Calculated properties

LuNiC2 in Cm by r2SCAN meta-GGA => ρ_calc 9.38 g cm⁻³, decomposition energy (negative if stable) -44 meV atom⁻¹, atomization energy per atom 6.47 eV/atom, DOS at E_F 0.12 per eV per atom
WC-type tantalum(IV) carbide by r2SCAN meta-GGA => ρ_calc 13.86 g cm⁻³, atomization energy per atom 8.05 eV/atom, DOS at E_F 0.379 per eV per atom [expt.: TaC (Fm-3m): cohesive energy = 391 kcal/mol; TaC (cubic, Fm-3m): density = 14.5 g/cm³ (293 K)]
CaHf2N3 in Pnma by r2SCAN meta-GGA => ρ_calc 9.91 g cm⁻³, decomposition energy (negative if stable) 85 meV atom⁻¹, atomization energy per atom 6.64 eV/atom, DOS at E_F 0.16 per eV per atom
TaV2P in Cmcm by r2SCAN meta-GGA => ρ_calc 9.35 g cm⁻³, decomposition energy (negative if stable) -50 meV atom⁻¹, DOS at E_F 0.49 per eV per atom
AgHg3 in P-6m2 by DFT-LDA => ρ_calc 14.86 g cm⁻³, decomposition energy (negative if stable) 32 meV atom⁻¹, DOS at E_F 0.21 per eV per atom
YAl7N8 in Cm by r2SCAN meta-GGA => ρ_calc 3.59 g cm⁻³, decomposition energy (negative if stable) 152 meV atom⁻¹, atomization energy per atom 5.74 eV/atom
MgIn in Fd-3m by r2SCAN meta-GGA => ρ_calc 4.93 g cm⁻³, decomposition energy (negative if stable) 51 meV atom⁻¹, atomization energy per atom 2.14 eV/atom, DOS at E_F 0.39 per eV per atom
Cs2Rb2KTlCd2Ga2Se8 in P21 by r2SCAN meta-GGA => ρ_calc 4.65 g cm⁻³, decomposition energy (negative if stable) 7 meV atom⁻¹, atomization energy per atom 2.98 eV/atom